First-principles data

[DD-RSH-CAM] Al7BN8 (space group Cm), Cd on B's site, an ordered alloy: nearest-neighbor Cd-N distance (charge state +1) = 2.12 Å, off-center displacement of Cd (charge state +1) = 0.20 Å, nearest-neighbor Cd-N distance (charge state 0) = 2.17 Å, off-center displacement of Cd (charge state 0) = 0.19 Å, nearest-neighbor Cd-N distance (charge state -1) = 2.19 Å, off-center displacement of Cd (charge state -1) = 0.08 Å